Calculated properties

sX-LDA gives Cd4Hg6Se4Te5S (Pm) a theoretical band gap E_g of 0.0 eV. LAK predicts that B2 C2 Sr1 (I4/mcm) has a theoretical band gap E_g of 0.6 eV.